Simulation summary

Compound & Space group & Functional & Computed direct band gap [eV] \\
\hline
Ga2 Te5 Zn2 & Imm2, no. 44 & HSE & 0.98 \\
Cl5 K2 Rb1 Tl2 & Immm, no. 71 & HSE & 4.30 \\